crystal & symmetry & system & method & remark & a$_{iso}$(⁹¹Zr) [MHz] \\
\hline
monoclinic ZrO$_{2}$ & P2$_{1}$/c, monoclinic & V$_{O}$-C$_{O}$, charge -1, spin 1/2, on the O site with 4 Zr at a mean 2.21 Å and the O site with 3 Zr at a mean 2.09 Å, about C1 symmetry, nucleus: Zr with 6 O at 2.04 to 2.28 Å, with the most spin & DD-PBE0 on HSE06 geometries & hardly checked against measurements for such a metal; much of the isotropic part may be the PAW potential's error; the isotropic part is numerically unsure by about 3 MHz; the orbital term is left out, and may be large; the isotropic part lacks core polarization & -93.1 \\